{"formula": "CaCu₂Sb₂O₄Se₂", "sg": "No. 139", "case": "neutral Se interstitial, 44-atom supercell, elemental reference states", "xc": "r²SCAN+D3(BJ)-ATM", "remark": "doubtful: it includes the strain energy of another functional's geometry", "E_form [eV]": 1.58}
{"formula": "TiSiGe", "sg": "No. 43", "case": "neutral Ge vacancy defect, 36-atom supercell, elemental reference states", "xc": "DFT-LDA", "remark": "doubtful: it includes the strain energy of another functional's geometry", "E_form [eV]": 2.53}
{"formula": "Sc₃AlO (scandium aluminum oxide)", "sg": "No. 221", "case": "neutral B interstitial defect, 40-atom supercell, elemental reference states", "xc": "GGA-PBEsol", "E_form [eV]": 0.54}
{"formula": "LaTa6Sn6", "sg": "P6/mmm", "case": "neutral Sn vacancy (site 1 of 3), 26-atom cell, from the pure elements", "xc": "GGA-PBEsol", "E_form [eV]": 4.14}
{"formula": "ScZnSn intermetallic", "sg": "No. 62", "case": "neutral Zn antisite on the Sn site, 24-atom supercell, elemental reference states", "xc": "MACE-MPA-0 (machine-learned potential)", "E_form [eV]": -0.03}
{"formula": "Cu5Ge", "sg": "R32", "case": "neutral N interstitial, 24-atom cell, Cu-rich", "xc": "DFT-LDA", "remark": "doubtful: it includes the strain energy of another functional's geometry", "E_form [eV]": 1.16}
{"formula": "Sn₅Ge₇ (tin germanide)", "sg": "No. 156", "case": "neutral Ge vacancy defect (site 2 of 7), supercell size: 36 atoms, chemical potential limit: Sn-rich", "xc": "GGA-PBEsol", "E_form [eV]": 1.63}
{"formula": "Si₄C₃Ge", "sg": "No. 31", "case": "neutral Si vacancy defect (next to 3 C), 32-atom supercell, elemental reference states", "xc": "PET-OMat-S (machine-learned potential)", "E_form [eV]": 1.22}
{"formula": "V₂Pt₉Zn intermetallic", "sg": "No. 123", "case": "neutral Pt vacancy defect (site 1 of 4), 48-atom supercell, elemental reference states", "xc": "r²SCAN", "E_form [eV]": 1.45}
{"formula": "ZrWTi₃C₅ (zirconium tungsten titanium carbide)", "sg": "No. 160", "case": "neutral C vacancy defect (site 1 of 5), 40-atom supercell, elemental reference states", "xc": "PET-OMAD-S (machine-learned potential)", "E_form [eV]": 0.82}
{"formula": "Ag3In5Sn", "sg": "Cm", "case": "neutral Ag-on-In antisite (site 3 of 5), 27-atom cell, from the pure elements", "xc": "MACE-MPA-0 (machine-learned potential)", "E_form [eV]": 0.11}
{"formula": "Sr₄NiO₆ (strontium nickel oxide)", "sg": "No. 167", "case": "neutral Ni vacancy defect, 44-atom supercell, elemental reference states", "xc": "r²SCAN", "remark": "doubtful", "E_form [eV]": 6.96}
{"formula": "Y₄Co₄Ga intermetallic", "sg": "No. 12", "case": "neutral Co interstitial, 27-atom supercell, elemental reference states", "xc": "SevenNet-l3i5 (machine-learned potential)", "E_form [eV]": 0.90}
{"formula": "MgPd₂Ag intermetallic", "sg": "No. 123", "case": "neutral Ag antisite on the Mg site, 32-atom supercell, elemental reference states", "xc": "GGA-PBEsol", "E_form [eV]": 1.67}
{"formula": "SnSi₅ (tin silicide)", "sg": "No. 1", "case": "neutral Si vacancy defect (site 6 of 10), supercell size: 36 atoms, chemical potential limit: Sn-rich", "xc": "PET-MAD-S 1.6 (machine-learned potential)", "E_form [eV]": 2.07}
{"formula": "Hf₂ZrSn₂Se₁₀ (hafnium zirconium tin selenide)", "sg": "No. 2", "case": "neutral Sn vacancy defect, 30-atom supercell, elemental reference states", "xc": "r²SCAN+D3(BJ)", "remark": "doubtful: it includes the strain energy of another functional's geometry", "E_form [eV]": 3.79}
{"formula": "Ir₃In₇ intermetallic", "sg": "No. 229", "case": "neutral Ir vacancy defect, supercell size: 40 atoms, chemical potential limit: Ir-rich", "xc": "GGA-PBEsol", "remark": "doubtful", "E_form [eV]": 0.50}
{"formula": "TlCr5Se8", "sg": "C2/m", "case": "neutral Se vacancy (site 4 of 4), 28-atom cell, from the pure elements", "xc": "r²SCAN", "E_form [eV]": 2.37}
{"formula": "Ag6SnSb", "sg": "P4/mmm", "case": "neutral Sb vacancy, 32-atom cell, from the pure elements", "xc": "GGA-PBEsol", "E_form [eV]": 1.14}
{"formula": "TaRhCuGa", "sg": "F-43m", "case": "neutral Ta-on-Ga antisite, 32-atom cell, from the pure elements", "xc": "WC", "remark": "doubtful: it includes the strain energy of another functional's geometry", "E_form [eV]": 1.87}
{"formula": "Cr₅S₈ (chromium sulfide)", "sg": "No. 12", "case": "neutral Cr vacancy defect (site 3 of 3), supercell size: 26 atoms, chemical potential limit: Cr-rich", "xc": "PET-OMat-S (machine-learned potential)", "remark": "not the ground state", "E_form [eV]": 2.95}
{"formula": "VSnS3Te", "sg": "P3m1", "case": "neutral S interstitial, 24-atom cell, from the pure elements", "xc": "rVV10", "E_form [eV]": 1.62}
{"formula": "Y₅S₇ (yttrium sulfide)", "sg": "No. 12", "case": "neutral S interstitial, supercell size: 36 atoms, chemical potential limit: S-rich", "xc": "MACE-MPA-0 (machine-learned potential)", "E_form [eV]": -0.25}
{"formula": "HfIrRhNi intermetallic", "sg": "No. 47", "case": "neutral Ni antisite on the Ir site, 32-atom supercell, elemental reference states", "xc": "MACE-MPA-0 (machine-learned potential)", "E_form [eV]": 0.20}